At the r²SCAN+rVV10 level, NH2 adsorbed on the hydroxylated bixbyite Y2O3 (111) surface (3.1 bridging OH nm⁻²) (coverage 0.52 per nm², intact) shows a shortest bond from adsorbate N to surface Y of 2.49 Å and a largest Δr(N–H) upon adsorption of -0.006 Å.